Simulation summary

Rb₂GeBr₃Cl₂I [P1], ordered Cm structure with 40% unlike-atom pairs / r2SCAN (remark: doubtful: it includes the strain energy of another functional's geometry) / E_rel (reference: Cm ordering, 60% unlike pairs) -0.882 meV per atom